Calculated properties

tetragonal Nb₅Ta₂ in I4/mmm, No. 139 by MACE-MPA-0 (machine-learned potential) -> E_form 0.00 eV atom⁻¹
monoclinic Cl₂O₉Pb₂Ti₄ in C2/m, No. 12 by r2SCAN -> E_form -2.70 eV atom⁻¹
monoclinic LaNa₂S₃TeY in Pm, No. 6 by PET-OMat-S (machine-learned potential) -> E_form -1.70 eV atom⁻¹
PtNiSb4 in P2/m by WC (remark: doubtful: it includes the strain energy of another functional's geometry) -> E_form -0.24 eV atom⁻¹
Ag2SnSe3 in Fdd2 by r2SCAN (remark: doubtful: it includes the strain energy of another functional's geometry) -> E_form -0.28 eV atom⁻¹
orthorhombic BiNi₂S in Pmma, No. 51 by r2SCAN+rVV10 -> E_form -0.28 eV atom⁻¹
monoclinic O₁₂Se₃W in C2, No. 5 by RPA@r2SCAN -> E_form -0.63 eV atom⁻¹
tetragonal Hf₂Nb₂Zn in I4/mmm, No. 139 by vdW-DF-C09 (remark: doubtful: it includes the strain energy of another functional's geometry) -> E_form -0.10 eV atom⁻¹
orthorhombic KNa₂P in Pmmn, No. 59 by HSE06 -> E_form -0.33 eV atom⁻¹
orthorhombic GaIrSc in Pnma, No. 62 by PBEsol -> E_form -0.85 eV atom⁻¹
monoclinic AsS₃Se₂Zr₄ in C2/m, No. 12 by HSE06 (remark: doubtful: it includes the strain energy of another functional's geometry) -> E_form -1.58 eV atom⁻¹
monoclinic ordered Na₀.₇₅Li₀.₂₅O in Cm, No. 8 by AM05 -> E_form -1.19 eV atom⁻¹
MoPt2-type Pt₂W by LDA (remark: doubtful: it includes the strain energy of another functional's geometry) -> E_form -0.38 eV atom⁻¹
trigonal Au₄Mg₃Y₂ in P-3m1, No. 164 by LDA (remark: doubtful: it includes the strain energy of another functional's geometry) -> E_form -0.67 eV atom⁻¹
tetragonal Br₂Cl₄Rb₂Sn in I4/mmm, No. 139 by r2SCAN+D3(BJ)-ATM -> E_form -1.74 eV atom⁻¹
monoclinic AuInPd₄ in C2/m, No. 12 by SevenNet-l3i5 (machine-learned potential) -> E_form -0.33 eV atom⁻¹
orthorhombic ordered Sc₄Pt₃Sn₀.₅Ge₀.₅ in Fmm2, No. 42 by r2SCAN -> E_form -1.17 eV atom⁻¹
MgHf4Zr5 in P4/mmm by SOGGA (remark: doubtful: it includes the strain energy of another functional's geometry) -> E_form 0.04 eV atom⁻¹
monoclinic IrTe₅ in C2/m, No. 12 by MS1 (remark: doubtful: it includes the strain energy of another functional's geometry) -> E_form -0.13 eV atom⁻¹
trigonal Al₂C₃InN₃Si₃ in P31m, No. 157 by r2SCAN+D3(BJ) (remark: doubtful: it includes the strain energy of another functional's geometry) -> E_form -0.72 eV atom⁻¹
triclinic ordered Cu₂Si₀.₅Ge₀.₅S₃ in P1, No. 1 by PBEsol -> E_form -0.43 eV atom⁻¹
Sn2Se3Te in Pm, sheet, 1 layer by PET-MAD-S 1.6 (machine-learned potential) (remark: doubtful: it includes the strain energy of another functional's geometry) -> E_form -0.30 eV atom⁻¹
rhombohedral ordered Ba₁.₅Sr₁.₅SnO in R-3m, No. 166 by OFR2 -> E_form -1.56 eV atom⁻¹
tetragonal CoNiRu₂Si₄Sr₄ in I-42m, No. 121 by HSE06 -> E_form -0.54 eV atom⁻¹
trigonal AlGe₂Nd in P-3m1, No. 164 by PBEsol -> E_form -0.56 eV atom⁻¹
Sc4Sb3Te in Cmmm by PET-OMat-S (machine-learned potential) -> E_form -1.00 eV atom⁻¹
BeZn3HgTe5 in P1 by PBEsol -> E_form -0.33 eV atom⁻¹
hexagonal GeHf₃N₂ in P6₃/mmc, No. 194 by BEEF-vdW (remark: doubtful: it includes the strain energy of another functional's geometry) -> E_form -1.26 eV atom⁻¹
orthorhombic Ba₂O₅W in Pnma, No. 62 by SOGGA (remark: doubtful: it includes the strain energy of another functional's geometry) -> E_form -2.75 eV atom⁻¹
monoclinic Au₂PdSn₂ in C2/c, No. 15 by rev-vdW-DF2 (remark: doubtful: it includes the strain energy of another functional's geometry) -> E_form -0.14 eV atom⁻¹
trigonal Ir₅Ru₉ in P3m1, No. 156 by PBEsol -> E_form -0.01 eV atom⁻¹
hexagonal AlNiSc in P-62m, No. 189 by PBEsol -> E_form -0.65 eV atom⁻¹